monoclinic CuZnGaSe$_3$ in Cm, #8; r2SCAN shifted to the HSE06 gap; theoretical excess of the optical onset over the energy gap: 0.12 eV; lowest photon energy with direct absorption coefficient α$_{dir}$ ≥ 10 μm⁻¹: 2.55 eV; direct contribution to the absorption coefficient at 589 nm: 7.0 per μm; theoretical maximum power conversion efficiency of a 0.5 μm thick solar cell from direct absorption: 28.8 %
orthorhombic AgCrZrS$_4$ in Imma, #74; r2SCAN shifted to the HSE06 gap; theoretical excess of the optical onset over the energy gap: 0.09 eV; lowest photon energy with direct absorption coefficient α$_{dir}$ ≥ 10 μm⁻¹: 2.17 eV; direct contribution to the absorption coefficient at 589 nm: 7.2 per μm; theoretical maximum power conversion efficiency of a 0.5 μm thick solar cell from direct absorption: 29.6 %
rhombohedral PbBi$_6$PtI$_{12}$ in R$\bar{3}$, #148; r2SCAN shifted to the HSE06 gap+SOC; theoretical excess of the optical onset over the energy gap: 0.30 eV; lowest photon energy with direct absorption coefficient α$_{dir}$ ≥ 10 μm⁻¹: 1.73 eV; direct contribution to the absorption coefficient at 589 nm: 24 per μm; theoretical maximum power conversion efficiency of a 0.5 μm thick solar cell from direct absorption: 24.6 %
orthorhombic TlPdUSe$_3$ in Cmcm, #63; r2SCAN+rVV10 shifted to the HSE06 gap; theoretical excess of the optical onset over the energy gap: 0.16 eV; lowest photon energy with direct absorption coefficient α$_{dir}$ ≥ 10 μm⁻¹: 0.87 eV; direct contribution to the absorption coefficient at 589 nm: 19 per μm; theoretical maximum power conversion efficiency of a 0.5 μm thick solar cell from direct absorption: 16.4 %
K2Ca2BiSb in P4mm; r2SCAN+rVV10 shifted to the HSE06 gap; theoretical excess of the optical onset over the energy gap: 0.16 eV; lowest photon energy with direct absorption coefficient α$_{dir}$ ≥ 10 μm⁻¹: 2.40 eV; direct contribution to the absorption coefficient at 589 nm: 2.4 per μm; theoretical maximum power conversion efficiency of a 0.5 μm thick solar cell from direct absorption: 20.6 %
monoclinic Na$_3$Sm$_2$TbTe$_6$ in C2/m, #12; r2SCAN+rVV10 shifted to the HSE06 gap (remark: 4f levels left out); theoretical excess of the optical onset over the energy gap: 1.04 eV; lowest photon energy with direct absorption coefficient α$_{dir}$ ≥ 10 μm⁻¹: 2.83 eV; direct contribution to the absorption coefficient at 589 nm: 0.00 per μm; theoretical maximum power conversion efficiency of a 0.5 μm thick solar cell from direct absorption: 4.5 %
orthorhombic Pr$_2$ZrS$_5$ in Pnma, #62; r2SCAN shifted to the HSE06 gap (remark: 4f levels left out); theoretical excess of the optical onset over the energy gap: 0.60 eV; lowest photon energy with direct absorption coefficient α$_{dir}$ ≥ 10 μm⁻¹: 3.00 eV; direct contribution to the absorption coefficient at 589 nm: 0.075 per μm; theoretical maximum power conversion efficiency of a 0.5 μm thick solar cell from direct absorption: 11.5 %
triclinic Tl$_2$FePuO$_8$ in P$\bar{1}$, #2; r2SCAN shifted to the HSE06 gap; theoretical excess of the optical onset over the energy gap: 0.21 eV; lowest photon energy with direct absorption coefficient α$_{dir}$ ≥ 10 μm⁻¹: 2.73 eV; direct contribution to the absorption coefficient at 589 nm: 4.0 per μm; theoretical maximum power conversion efficiency of a 0.5 μm thick solar cell from direct absorption: 25.0 %
RbNaCoO3 in C2/c; r2SCAN+U shifted to the HSE06 gap; theoretical excess of the optical onset over the energy gap: 0.04 eV; lowest photon energy with direct absorption coefficient α$_{dir}$ ≥ 10 μm⁻¹: 2.47 eV; direct contribution to the absorption coefficient at 589 nm: 0.00 per μm; theoretical maximum power conversion efficiency of a 0.5 μm thick solar cell from direct absorption: 18.2 %
Na4CuPd3O8 in C2/m; r2SCAN shifted to the HSE06 gap; theoretical excess of the optical onset over the energy gap: 0.37 eV; lowest photon energy with direct absorption coefficient α$_{dir}$ ≥ 10 μm⁻¹: 2.91 eV; direct contribution to the absorption coefficient at 589 nm: 0.00 per μm; theoretical maximum power conversion efficiency of a 0.5 μm thick solar cell from direct absorption: 8.9 %
triclinic Mn$_3$(SeO$_3$)$_4$ in P$\bar{1}$, #2; r2SCAN+U+rVV10 shifted to the HSE06 gap; theoretical excess of the optical onset over the energy gap: 0.16 eV; lowest photon energy with direct absorption coefficient α$_{dir}$ ≥ 10 μm⁻¹: 2.72 eV; direct contribution to the absorption coefficient at 589 nm: 1.4 per μm; theoretical maximum power conversion efficiency of a 0.5 μm thick solar cell from direct absorption: 19.0 %
monoclinic technetium dibromide (TcBr$_2$) in C2/m, #12; r2SCAN+rVV10 shifted to the HSE06 gap; theoretical excess of the optical onset over the energy gap: 0.61 eV; lowest photon energy with direct absorption coefficient α$_{dir}$ ≥ 10 μm⁻¹: 2.97 eV; direct contribution to the absorption coefficient at 589 nm: 0.020 per μm; theoretical maximum power conversion efficiency of a 0.5 μm thick solar cell from direct absorption: 10.9 %